At the PBEsol ΔSCF on r2SCAN+rVV10 geometries level, a Cl atom (in ClSi; bonded to Si; one of 2 alike) of reacted Si2Cl6 (split into 2 × ClSi (on Mo) and 4 × Cl (on Mo)) on pristine Mo(110) (adsorbate coverage of 0.89 per nm²) (remark: not checked against measurements; other products may be lower) shows a Cl 2p3/2 binding energy plus the adsorbate-free surface's work function minus the 2p3/2 binding energy of Cl bonded to Si in gaseous Si2Cl6 of -2.66 eV. At the LAK on r2SCAN geometries level, an O atom (bonded to 1 In, 2 Ga and 1 Zn; 3.48 Å from the defect) at an O vacancy holding two H (charge 0; as two H on metals; the missing O was bonded to 2 In, 1 Ga and 1 Zn; nearest metals In at 1.8 Å, Ga at 2.1 Å, Zn at 2.4 Å, In at 2.4 Å and In at 3.4 Å) in amorphous In-Ga-Zn oxide (In:Ga:Zn = 2:3:1) (remark: such values missed their lab check; a learned potential made the glass) shows a ¹⁷O quadrupolar coupling constant C_Q of 3.90 MHz. According to DFT-r2SCAN, Ru on Hf's site in monoclinic HfO2 in P21/c (net spin 2 μB at charge +2 and 3 μB at charge +1) (remark: a lower electronic state was found; the host also self-traps holes; from an extrapolated curve; such barriers missed their lab check, and real ones can be far lower) has a classical activation energy for hole capture at charge +1, from the CC diagram of 0.24 eV and a hole capture barrier from Marcus theory (initial charge state +1) of 0.25 eV. At the HSE06-D3(BJ)//r2SCAN+rVV10 level, the reaction O-SiH(NMe2)2* + H → O-SiH(NMe2)* + HNMe2 (ligand's removal by a hydrogen atom; following O-H* + SiH(NMe2)3 → O-SiH(NMe2)2* + HNMe2; the grafted Si is bonded to one O of the surface) on hydroxylated α-cristobalite SiO2(101) with 4.9 single silanols per nm² (1.63 nm² slab cell) (remark: not checked against measurements) shows an energy of adsorption before reaction, with negative values for bound states of -0.01 eV and an energy change on going from the separated reactants to the separated products of 0.26 eV. According to DD-r2SCAN, substitutional As paired with O in an interstitial position in diamond cubic silicon (energetically preferred configuration in each charge state) has a lowest of the three principal elastic dipole components, charge +1, Fermi level pinned to the VBM (positive = lattice dilation) of 3.5 eV, a middle principal elastic dipole moment at charge +1, Fermi level at VBM (sign convention: positive expands the crystal) of 3.8 eV and a largest elastic dipole eigenvalue at charge +1, Fermi energy at the valence-band maximum (positive if the lattice expands) of 18.7 eV. At the TASK level, a Si dangling bond (backed by three N) near the interface of Si3N4 on the polar faces of GaN (1.0 Å into the amorphous Si3N4 from interface 2, the N face, (000-1), of GaN against Si3N4) (remark: one site in one model; shallow levels aren't counted) shows a stable charge state q at E_F = E_V (GaN) of 1 e and a stable charge state at the CBM of GaN of -1 e. According to DFT-PBEsol, La-doped polar orthorhombic HfO2 (Pca2₁) with La on 6.25% of cation sites and charge-compensating vacancies on 1.56% of O sites ((001) film with ε_xx = ε_yy = +1% in the film plane, one quasirandom Hf30La2O63 supercell, monodomain, index 1 for the long axis, index 3 for the polarization direction relative to fluorite) (remark: not checked against measurements) has an elastic constant C44 of 83 GPa, an elastic constant C55 of 70 GPa and an elastic constant C66 of 103 GPa. According to transition-state theory on optB88-vdW//r2SCAN+rVV10, the reaction O-H* + HfI4 → O-HfI3* + HI on hydroxylated monoclinic ZrO2(-111), with 4.5 bridging OH per nm² (1.33 nm² cell, gas at 10 Pa) (remark: r2SCAN+rVV10 missed its lab check on sticking probabilities; a lower path may exist; includes a rearrangement of the surface; other bonds change too) has a log10 of the site-normalized net reaction rate in s⁻¹ at 150 °C, with competing channels neglected of -0.3, a log10 of the site-normalized net reaction rate in s⁻¹ at 250 °C, with competing channels neglected of 2.7, a log10 of the site-normalized net reaction rate in s⁻¹ at 350 °C, with competing channels neglected of 3.8 and a log10 of the site-normalized net reaction rate in s⁻¹ at 450 °C, with competing channels neglected of 3.9. According to r2SCAN on HSE06 geometries, an Al interstitial in alpha-alumina in R-3c (charge -2, spin 1/2, about C3 symmetry, nucleus: Al with 3 O at 1.80 Å and 1 Al at 2.25 Å, part of the defect, 2.42 Å from the atom with the most spin) (remark: the state is in doubt) has a ²⁷Al quadrupolar coupling constant of -25.3 MHz and a net spin within the atom's Voronoi cell of 0.313 electrons. According to r2SCAN + harmonic transition-state theory, B diffusing interstitially in titanium disilicide (TiSi2) in Fddd (a < b < c, along the fastest direction [010], p(B2H6) = p(H2) = 1 bar, assuming a dilute solution and no compound formation) (remark: not checked against measurements; beyond the dilute limit, so only a formal value) has a log10 permeability in atoms/(m·s) at 400 °C of 11.2 and a log10 permeability in atoms/(m·s) at 800 °C of 17.6. According to LAK on r2SCAN geometries, a Ga atom (bonded to 4 O; 3.30 Å from the defect) at an O vacancy holding one H (charge -1; as H on metal; the missing O was bonded to 1 In, 1 Ga and 2 Zn; nearest metals Zn at 1.6 Å, Zn at 1.9 Å, Ga at 2.2 Å, In at 2.6 Å and Ga at 3.0 Å) in amorphous InGaZnO4 (cooled at 3 K/ps) (remark: such values missed their lab check; a learned potential made the glass; metals trap two of the electrons, and in HSE06 such forms are almost never as stable as charge +1) has a ⁷¹Ga quadrupole coupling constant (C_Q) of 22.4 MHz. At the r2SCAN+rVV10 level, MoCl5 adsorbed on a full inhibitor layer of (dimethylamino)trimethylsilane (bound by SiMe3(NMe2) + H* → SiC3H9* + C2H7N; 2.8 per nm²) on Cu2O(100) with 5.6 bridging OH per nm² (a model of copper's native oxide) (1.43 nm² cell) (remark: its electronic state is in doubt; the adsorbed precursor is ionized, so this holds only at about one per cell) shows a shortest chlorine–hydrogen distance, from the molecule to an inhibitor of 2.79 angstrom, a z-position of the precursor Mo relative to the top heavy atom of the undisturbed layer of 3.2 angstrom and a net Bader charge on the adsorbed molecule of -0.56 e. According to transition-state theory with Eckart tunneling on PBE0-D3(BJ)//ωB97X-D3(BJ), the gas-phase reaction WF6 + HOSiH2OSiH2OH → W(OSiH2OSiH2OH)F5 + HF (second reactant: a molecular model of a pair of neighbouring silanols; surface modeled: silica) (remark: not checked against measurements; a proton relay through the neighboring OH wasn't searched, and can be far lower) has a log10 rate constant (cm3 molecule-1 s-1, 100 °C, high-P limit) of -22.7, a log10 rate constant (cm3 molecule-1 s-1, 200 °C, high-P limit) of -21.2, a log10 rate constant (cm3 molecule-1 s-1, 300 °C, high-P limit) of -20.2 and a log10 rate constant (cm3 molecule-1 s-1, 400 °C, high-P limit) of -19.5. According to HISS, an O vacancy with added 2 F near the interface of amorphous HfO2 on monolayer WSe2 (2.0 Å deep in a-HfO2, measured from interface 1) (remark: one site in one model; the defect moves or rebonds away from this site; includes a wider rearrangement of the stack; a lower structure may be missing; not checked against measurements) has a passivation reaction energy (negative if exothermic) exchanging atoms with F2 molecules (Fermi level at mid-gap of monolayer WSe2) of -9.68 eV and a passivation reaction energy (negative if exothermic) from 2 HF, releasing H2 (Fermi level at mid-gap of monolayer WSe2) of -3.60 eV. According to r2SCAN+rVV10, a tetragonal P4mm PbTiO3(001) ferroelectric capacitor with Pt(001) electrodes under short-circuit boundary conditions (9 cation planes thick, ending in TiO2, fcc Pt strained to fit the film, abrupt single-domain model) (remark: not checked against measurements) has a lower principal value of the electrode's lattice-mismatch strain when fitted to the film (positive if stretched) of -1.4 % and a principal strain ε_max of the electrode constrained to the film lattice (negative if compressive) of -1.4 %. At the transition-state theory on rev-vdW-DF2//r2SCAN+rVV10 level, the reaction Ru(chd)(CO)3 → Ru(chd)(CO)2* + CO (Ru(chd)(CO)3 = tricarbonyl(1,3-cyclohexadiene)ruthenium) on TiN(111) with a full monolayer of O at the next-layer N lattice sites and 1/3 ML H bonded to O (A = 0.93 nm², P = 10 Pa) (remark: this method missed its lab check on sticking probabilities) shows an Arrhenius activation energy referenced to the adsorbed state at 250 °C of 1.64 eV, a log10(k/s⁻¹) from the adsorbed state at 250 °C of -1.2, a common logarithm of the rate coefficient for the reverse process (per second) at 250 °C of 8.6 and a lg of the reactive collision probability at the surface at 250 °C of -13.3. At the DFT-r2SCAN level, YNiAl2 in Cmcm (r2SCAN cell and atomic positions, with b > c > a) shows a resistivity–mean free path product for transport along a, constant-λ approximation of 12.1 ×10⁻¹⁶ Ω m², a ρλ along the b axis at constant λ of 19.8 ×10⁻¹⁶ Ω m², a ρ₀λ product along c (constant mean free path approximation) of 26.8 ×10⁻¹⁶ Ω m² and a ρ_0λ from the directionally averaged conductivity in the constant-mean-free-path approximation of 17.6 ×10⁻¹⁶ Ω m². At the DFT-r2SCAN level, a Si dangling bond bonded to two C atoms and one N atom near the interface between nitrided SiO2 and 4H-SiC(11-20) (0.6 Å into the 4H-SiC from interface 1, total charge +1, reaction: among the atoms of Si-H, a step that forms C-H) (remark: one path at one site in one model; a more direct path may be much lower; the same calculation in HSE06 missed its lab check) shows an energy of the transition state relative to the neutral passivated site alone and a hole at the valence edge of 4H-SiC of 2.79 eV. At the B2GP-PLYP-D3(BJ)//ωB97X-D3(BJ) level, dissociative electron attachment to gas-phase WSF3 yielding WSF2⁻ + F (remark: not checked against measurements) shows a reaction threshold energy from thermochemistry at 0 K of 3.29 eV. At the DFT-HSE06 level, Ni on Al's site in wurtzite AlN in P63mc (in its lowest form at each charge) (remark: not checked against measurements) shows a relaxation volume in charge state -1 with the Fermi level at the valence band maximum of 3.9 Å^3, a defect relaxation volume in charge state -1 at E_F = E_CBM of -3.1 Å^3, a formation energy shift per percent of tensile biaxial (001) strain, q = -1, at E_F = E_V of -196 meV/%, a dE_f/dε for uniaxial stress ∥ [100] (ε > 0 in tension, q = -1, E_F = E_VBM, min. over orientations) of -76 meV/% and a maximum strain derivative of the defect formation energy over orientations, uniaxial tension along [100], charge state -1, Fermi level at the VBM of -56 meV/%. At the CCSD(T)//ωB97X-D3(BJ) level, gaseous Si(NH3) (name: amminesilicon) (remark: not checked against measurements) shows an ionisation energy (vertical) of 6.52 eV, an adiabatic IP of 6.44 eV, an adiabatic electron affinity (AEA) with the anion as a loose complex of fragments of 0.70 eV and a VDE (fragmented anion, loosely held together) of 1.60 eV. According to ωB97M-V//ωB97X-D3(BJ), the gas-phase dissociation RuCp(dmpd)⁻ (rearranged) → RuCp⁻ + dmpd (dmpd: 2,4-dimethylpentadienyl) (remark: not checked against measurements; the double hybrid and the other functionals disagree; a ground state's spin is unsure; the ion is at best metastable) has a fragmentation energy at 0 K of 4.09 eV. According to DFT-r2SCAN, a Zn atom (bonded to 4 O; 3.69 Å from the defect) at interstitial H (charge -1; as a hydroxyl; nearest metals Zn at 2.3 Å, In at 2.6 Å, Ga at 2.7 Å, In at 2.8 Å and Ga at 2.8 Å) in amorphous In-Ga-Zn oxide (In:Ga:Zn = 1:1:4) (remark: not checked against measurements; a learned potential made the glass; it may ionize in a larger cell; metals trap two of the electrons, and in HSE06 such forms are almost never as stable as charge +1; without the cell's charged background, about 0.2 eV higher per unit of positive charge; with the core hole its sign may differ) has a Zn 1s binding energy shift in the initial-state approximation, relative to the Zn mean in the pristine film of 0.10 eV and an initial-state zinc 1s core-electron binding energy minus that of the same atom without the defect of 0.07 eV. According to r2SCAN molecular dynamics, the recoil ejection of Cl from the surface of clean W(110) surface after addition of 3.5 Cl/nm² (PKA: outermost Cl with 3 Cl–W bonds to the surface, E_PKA = 4.479 eV, direction: outward normal, cell: 0.85 nm², temperature: 0 K, one trajectory) has a potential energy gain after 10.5 fs of 0.62 eV, a potential energy gain after 23.09 fs of 1.65 eV, a potential energy gain after 38.09 fs of 2.51 eV, a potential energy gain after 53.08 fs of 3.04 eV, a potential energy gain after 74.73 fs of 3.46 eV and a potential energy gain after 100.21 fs of 3.67 eV. At the DD-RSH-CAM level, a Ru atom occupying an Al lattice site in YAl3N4 in Cm (chemically ordered alloy, 2a site, 4 N neighbors, mean bond length 1.95 Å) (remark: a further charge may be stable) shows a highest stable charge state of 3 e and a lower end of the stable charge-state range of -2 e. According to RPBE ΔSCF on r2SCAN+rVV10 geometries, an O atom (bonded to S; one of 2 alike) of gaseous sulfur dioxide (SO2) (isolated molecule) has an O 1s CEBE (vs. vacuum, calibrated to one measured line) of 539.74 eV and an oxygen 1s core-electron binding energy shift (ΔCEBE) from O bonded to 2 H in gaseous H2O of -0.16 eV. At the transition-state theory on PBEsol level, Ru adatom on Ru(0001) at a B step with a triangular microfacet and Ag at every third edge site (remark: the same calculation in r2SCAN+rVV10 missed its lab check on barriers; the adatom is metastable, as it's lower once it enters or rearranges the surface; functionals disagree on its spin; the added element's arrangement is assumed; the prefactor is assumed, and may be tenfold off) shows a step-edge exchange rate per path for adatom descent at 25 °C of 67 s⁻¹, a step-edge exchange rate per path for adatom descent at 100 °C of 9500 s⁻¹, a step-edge exchange rate per path for adatom descent at 250 °C of 2.7e+06 s⁻¹ and a step-edge exchange rate per path for adatom descent at 400 °C of 6.1e+07 s⁻¹. At the optB88-vdW//rev-vdW-DF2 level, the reaction Rh(CH2CHCH2)(CO)2(g) + 3 O3(g) → Rh(s) + 5/6 CH3CHCH2(g) + 5/2 CO2(g) + 3 O2(g) (remark: this method missed its lab check, putting depositions too far uphill) shows a reaction energy without zero-point or thermal corrections of -11.67 eV, a reaction free energy at 200 °C with each gas at 1 bar of -12.98 eV, a reaction free energy at 300 °C with each gas at 1 bar of -13.27 eV and a reaction free energy at 400 °C with each gas at 1 bar of -13.55 eV. According to DFT-r2SCAN, Ag-for-Ta substitution in amorphous Ru37Ta37N26 (average over sites) (remark: not checked against measurements; a learned potential made the glass; only 2 sites gave a value; sites were chosen for an easy hop of the host's atom) has an activation barrier for a jump into an adjacent vacant Ta site of 0.32 eV. At the PBE0-D3(BJ) level, the gas-phase reaction Zr(MeCp)2Me(OMe) → Zr(MeCp)Me(OMe) + MeCp (remark: not checked against measurements) shows a bond strength as the dissociation enthalpy at T = 298 K of 371.9 kJ/mol and an entropy change of the reaction at 298 K and 1 bar of 241 J/(mol K). According to r2SCAN + spin-orbit coupling, InNbS2 in P-6m2 (geometry optimized at the r²SCAN level) has a G/A (ballistic) across (0001) of 0.206 ×10¹⁵ S/m², a G/A (ballistic) across (10-10) of 0.313 ×10¹⁵ S/m², a G/A (ballistic) across (11-20) of 0.307 ×10¹⁵ S/m² and a G/A (ballistic) across (10-11) of 0.314 ×10¹⁵ S/m². According to ωB97M-V/SMD//B3LYP-D4, the aqueous cleavage of the B-F bond of [B(OH)2F-F]⁻ by water (3 further explicit waters, in pure water, dissociative path) (remark: this method missed its lab check) has an E_el(reactant complex) − E_el(separated reactants) of -39.1 kJ/mol, an electronic energy of the first transition state relative to the separated reactants (B-F breaks) of 13.2 kJ/mol, an electronic energy of the intermediate relative to the separated reactants (with the bond broken and nothing in its place) of -9.4 kJ/mol, an electronic energy of transition state 2, where the boron–oxygen bond forms, relative to infinitely separated reactants of 6.8 kJ/mol and a ΔE_elec of the product complex vs. separated reactants of -5.0 kJ/mol.